## wurtzite AlN with Mg on 8.33% of the cation sites and Ti on 8.33% of the cation sites, (0001) film at 0% biaxial strain, one quasi-random Al40Mg4Ti4N48 cell
r2SCAN+rVV10 results
average Born effective charge of N perpendicular to the c axis: -2.58 e
Z*33(N), mean, with axis 3 along c: -2.78 e

## wurtzite-structure AlN containing 16.7 at.% magnesium and 16.7 at.% hafnium relative to total cations, (0001) film, +3% biaxial strain, one Al32Mg8Hf8N48 SQS
r2SCAN+rVV10 results
average Born effective charge of N perpendicular to the c axis: -2.64 e
Z*33(N), mean, with axis 3 along c: -2.94 e

## wurtzite Al0.67Sc0.33N with Si on 2.08% of the cation sites and C on 2.08% of the anion sites, stress-free, one quasi-random Al31Sc16SiCN47 cell
r2SCAN+rVV10 results
average Born effective charge of N perpendicular to the c axis: -2.77 e
Z*33(N), mean, with axis 3 along c: -2.93 e
average Born effective charge of C perpendicular to the c axis: -2.83 e
Z*33(C), mean, with axis 3 along c: -3.34 e

## wurtzite GaN with Li on 12.5% of the cation sites and Hf on 25% of the cation sites, stress-free, one quasi-random Ga30Hf12Li6N48 cell
r2SCAN+rVV10 results
average Born effective charge of N perpendicular to the c axis: -2.72 e
Z*33(N), mean, with axis 3 along c: -2.98 e